First-principles data

formula; symmetry; system; functional; computed minimum direct band gap [eV]; orientationally averaged effective hole mass (harmonic average) [m₀]; ΔE vs. the undeformed cell [meV per atom]; uniaxial stress (tension positive) [GPa]
RbIBr2; R-3m; +2.4% uniaxial strain along [0001]; HSE06; 3.181; 2.186; 0.829; 0.213